First-principles data

Formula, Space group, Case, Method, Remark, Result
BaAu3Ge, I4mm, "(100) surface, 9.5 Å film", PBEsol, -, surface energy per unit area 0.76 J m⁻²
Sn3PtRh2La3, No. 189, "(10-10) slab, 6.5-Å-thick slab", PBEsol, -, workfunction 2.62 eV
TiPtS2Te2, P1, -, PBEsol+DMFT, -, calculated E_gap 0.00 eV
CrRbI3, No. 12, "(1 0 0) slab, 6.8-Å-thick slab", r2SCAN, doubtful: the cell's symmetry or starting geometry may have kept it from a lower structure, surface energy per unit area 0.10 J m⁻²
Sr2SbBr, No. 141, "(1 0 1) slab, 11.6-Å-thick slab", PBEsol, -, CBM depth below vacuum 1.87 eV
AgMg2BaSi, No. 107, "(1 0 0) slab, 4.5-Å-thick slab", r2SCAN+SOC, -, workfunction 2.31 eV
BaMgPtGe2, I-4m2, -, SevenNet-0 (machine-learned potential), -, formation energy per atom -0.67 eV per atom
CdMgSSe, No. 26, -, r2SCAN+D4, -, calculated Eg^dir 2.416 eV